## zinc oxide (101̄0) (space group P6₃mc, No. 186), hexagonal wurtzite, slab model 19.6 Å thick, atomic positions relaxed in the 1×1 surface unit cell, split between atomic planes spaced 1.87 Å, each surface exposing both zinc and oxygen
r²SCAN results
remark: may be a surface state
energy to raise an electron from the highest filled state to the vacuum level: 5.89 eV

## AlAs (space group F-43m), (110) surface, 18.1 Å slab, relaxed in the 1×1 cell, cut between atomic planes 2.01 Å apart, with Al and As outermost on both sides
r²SCAN results
remark: may be a surface state
energy to raise an electron from the highest filled state to the vacuum level: 5.62 eV